First-principles data

* amorphous Si$_{3}$N$_{4}$ with 4.3×10¹⁴ cm⁻² NH$_{2}$ and 4.3×10¹⁴ cm⁻² NH, reaction N-H* + Mo(MeCp)(CO)2(NO) → N-Mo(CO)2(NO)* + MeCpH (Mo(MeCp)(CO)2(NO) = dicarbonyl(methylcyclopentadienyl)(nitrosyl)molybdenum) at a full inhibitor layer of acetylacetone (enol) (bound by Hacac + NH2* → C5H7O2* + NH3; 3.4 per nm²), less one molecule per cell,, 1.16 nm² supercell: optB88-vdW//r²SCAN+rVV10 (remark: not checked against measurements; its edge-sharing tetrahedra may be unusually reactive; one patch of a glass that a learned potential made; the separated products may be too high; the slab has a lower form) ΔE$_{rxn}$ (separated reactants → separated products) 1.79 eV
* Cl loss from adsorbed MoO$_{2}$Cl$_{2}$ to give MoO$_{2}$Cl* and Cl* on β-Mo$_{2}$N(001) with Mo/N termination: RPBE//rev-vdW-DF2 (remark: this method puts whole depositions too far uphill) reaction energy with each species adsorbed separately 0.31 eV
* porous OSG low-k dielectric (SiCOH) with Si:CH3 = 3:2 (represented by Si$_{27}$C$_{18}$O$_{45}$H$_{54}$), reaction Si-CH3 + H2O → Si-OH + CH4 of one molecule with one Si-CH3 bond, site-averaged over 3 representative bonds: r²SCAN+rVV10 (remark: this method missed its lab check on reaction energies; the glass is a bond-switching model) reaction energy (relative to the gas-phase molecule and pristine glass, by-product in the gas phase, negative if exothermic) -1.16 eV
* otherwise clean Si$_{0.5}$Ge$_{0.5}$(001)-(2×1) coherently strained to Si (−2.0% strain), reaction SiH3* → SiH2* + H* (decomposition of an adsorbed fragment; the group's H moves to a surface Si atom that is three or more bonds from its site, and its Si atom bonds to a surface Ge atom that is two bonds from its site) at the two atoms of one dimer (Si-SiH3 and Si-H), 2.36 nm² surface cell: HSE06-D3(BJ)//r²SCAN+rVV10 (remark: not checked against measurements; one random arrangement of the alloy; the reference surface relaxed to a lower form) reaction energy to the product at the most stable site found -0.52 eV
* bare (0001) face of ruthenium, reaction RuO4 → RuO3* + O* at a full inhibitor layer of butylphosphonic acid (bound by BuPO3H2 → PC4H10O3* + ½ H2; 5.7 per nm²), less one molecule per cell,, 1.57 nm² supercell: rev-vdW-DF2//r²SCAN+rVV10 (remark: not checked against measurements; other bonds change too; the reference layer relaxed to a lower form) energy of the adsorbed products relative to the separated reactants -3.95 eV
* the reaction CH3CHOH* → CH3CHO* + H* on Cu(111): r²SCAN+rVV10//rev-vdW-DF2 (remark: not checked against measurements) reaction energy with each species adsorbed separately -0.34 eV
* Si(100) (2×1) reconstructed surface with every dimer atom capped by one H, reaction Si-H* + Ru(dmpd)2 → Si-Ru(dmpd)* + Hdmpd (with further changes of bonds; Ru(dmpd)2 = bis(2,4-dimethylpentadienyl)ruthenium), 1.18 nm² supercell: optB88-vdW//r²SCAN+rVV10 (remark: not checked against measurements; other bonds change too) ΔE$_{rxn}$ (separated reactants → separated products) -0.12 eV, by-product desorption energy 0.62 eV
* CH$_{3}$C(CH)CH$_{3}$(ads) → CH$_{3}$C(C)CH$_{3}$(ads) + H(ads) on the W(110) surface: RPBE//rev-vdW-DF2 (remark: not checked against measurements) reaction energy with each species adsorbed separately -0.60 eV
* amorphous Al$_{2}$O$_{3}$ surface with an OH density of 7.2 nm⁻², reaction [C5H7O2]* + Mo(MeCp)(CO)2(NO) → [C5H7O2]Mo(MeCp)(CO)(NO)* + CO (Mo(MeCp)(CO)2(NO) = dicarbonyl(methylcyclopentadienyl)(nitrosyl)molybdenum) at a full inhibitor layer of acetylacetone (enol) (bound by Hacac + OH* → C5H7O2* + H2O; 3.6 per nm²), 1.11 nm² supercell: HSE06-D3(BJ)//r²SCAN+rVV10 (remark: not checked against measurements; one patch of a glass that a learned potential made; the slab has a lower form) energy of the adsorbed products relative to the separated reactants 0.81 eV, ΔE$_{rxn}$ (separated reactants → separated products) 0.90 eV
* α-cristobalite SiO$_{2}$(101) with 4.9 single Si-OH groups per nm², reaction O-Sn(NMe2)3* → O-SnH(NMe2)2* + MeN=CH2 (β-hydride elimination; following O-H* + Sn(NMe2)4 → O-Sn(NMe2)3* + HNMe2; the grafted Sn is bonded to one O of the surface), 1.63 nm² surface cell: RPBE//r²SCAN+rVV10 (remark: not checked against measurements) energy change of reaction to the separated products at the most favorable site identified 0.65 eV
* scission of SiClCH₃* into SiCH₃* and Cl* on Si-terminated MnP-type RhSi(011) (cell axes ordered b < a < c): RPBE//rev-vdW-DF2 (remark: not checked against measurements) reaction energy with each species adsorbed separately -0.26 eV
* reaction Ti(N(CH3)2)2(NH)* → Ti(N(CH3)2)(NH)* + N(CH3)2* on N/Ti-terminated TiN(100): rev-vdW-DF2 (remark: this method puts whole depositions too far uphill) reaction energy with each species adsorbed separately 1.29 eV